At the HSE06 level, AuInGeSe2S2 (space group C2) (+0.8% uniaxial strain along [100]) shows a volume per atom of 24.9 A^3/atom.